DFT results

| compound | case | theory | remark | QCC C_Q for In-115 [MHz] |
|---|---|---|---|---|
| amorphous InGaZnO4 (cooled at 3 K/ps) | In atom (bonded to 6 O and 1 H; to 6 O without the defect; 1.98 Å from the defect) at interstitial H (charge -1; as H on metal; nearest metals Zn at 1.8 Å, In at 2.0 Å, Zn at 2.1 Å, Ga at 3.1 Å and Ga at 3.4 Å) | LAK on r2SCAN geometries | such values missed their lab check, which had only other elements; a learned potential made the glass; usually not the lowest form at this charge; includes a lasting rearrangement of the glass; the sign means little, as η is near 1 | -141 |